DFT results

Crystal  Case  Method  Remark  Result
an isolated pair of neutral Na and Cd atoms  lowest electronic state found, relative to the separate atoms  scalar-relativistic Hartree-Fock  not checked against measurements  interaction energy (1.8 Å apart) 5.228 eV; interaction energy (2 Å apart) 3.031 eV; interaction energy (2.2 Å apart) 1.788 eV; interaction energy (2.4 Å apart) 1.053 eV; interaction energy (2.6 Å apart) 0.614 eV; interaction energy (2.8 Å apart) 0.356 eV
isolated neutral As–Pd atom pair  state: lowest found, energy reference: free atoms  scalar-relativistic CCSD(T)  not checked against measurements  interaction energy (1.6 Å apart) 7.213 eV; interaction energy (1.8 Å apart) 0.940 eV; interaction energy (2 Å apart) -1.225 eV; interaction energy (2.2 Å apart) -1.664 eV
an isolated pair of neutral C and Cu atoms  lowest electronic state found, relative to the separate atoms  scalar-relativistic r2SCAN  not checked against measurements  interaction energy (0.4 Å apart) 703.0 eV; interaction energy (0.45 Å apart) 507.3 eV; interaction energy (0.5 Å apart) 362.2 eV; interaction energy (0.6 Å apart) 187.0 eV; interaction energy (0.7 Å apart) 101.3 eV; interaction energy (0.8 Å apart) 57.49 eV
homonuclear pair of neutral lithium atoms in isolation  state: lowest found, energy reference: free atoms  scalar-relativistic MP2  not checked against measurements  interaction energy (0.25 Å apart) 203.7 eV; interaction energy (0.3 Å apart) 148.2 eV; interaction energy (0.35 Å apart) 110.1 eV; interaction energy (0.4 Å apart) 82.89 eV; interaction energy (0.45 Å apart) 62.99 eV; interaction energy (0.5 Å apart) 48.31 eV
isolated neutral Na–Ba atom pair  state: lowest found, energy reference: free atoms  scalar-relativistic r2SCAN  not checked against measurements  interaction energy (0.2 Å apart) 10678.3 eV; interaction energy (0.25 Å apart) 6582.7 eV; interaction energy (0.3 Å apart) 4377.0 eV; interaction energy (0.35 Å apart) 3035.5 eV; interaction energy (0.4 Å apart) 2143.3 eV; interaction energy (0.45 Å apart) 1549.8 eV
homonuclear pair of neutral chlorine atoms in isolation  state: lowest found, energy reference: free atoms  scalar-relativistic PBE0  not checked against measurements  interaction energy (0.45 Å apart) 938.7 eV; interaction energy (0.5 Å apart) 703.6 eV; interaction energy (0.6 Å apart) 426.7 eV; interaction energy (0.7 Å apart) 278.9 eV; interaction energy (0.8 Å apart) 187.9 eV; interaction energy (0.9 Å apart) 123.0 eV
isolated neutral Ti–Mo atom pair  state: lowest found, energy reference: free atoms  scalar-relativistic PBE0  not checked against measurements  interaction energy (0.6 Å apart) 894.4 eV; interaction energy (0.7 Å apart) 523.2 eV; interaction energy (0.8 Å apart) 299.0 eV; interaction energy (0.9 Å apart) 172.8 eV; interaction energy (1 Å apart) 101.4 eV; interaction energy (1.1 Å apart) 59.67 eV
an isolated pair of neutral B and Sn atoms  lowest electronic state found, relative to the separate atoms  scalar-relativistic MP2  not checked against measurements  interaction energy (0.125 Å apart) 11357.6 eV; interaction energy (0.15 Å apart) 8279.5 eV; interaction energy (0.2 Å apart) 4883.7 eV; interaction energy (0.25 Å apart) 3073.4 eV; interaction energy (0.3 Å apart) 2019.2 eV; interaction energy (0.35 Å apart) 1386.6 eV